Computed values

hydrolytic breaking of the Si-Si bond by aqueous acid (H3O⁺) in silicon modeled as the cluster Si(SiH3)(OH)2-SiH3, 3 further explicit waters, etchant at 1 mol/L, an alternative to the lowest path found, associative path | ωB97M-V/SMD//B3LYP-D4 (remark: this method missed its lab check; probably too high, as the hydronium must stay beside the bond) | ΔG‡(25 °C, largest rise from reactants or any earlier minimum) 146.2 kJ/mol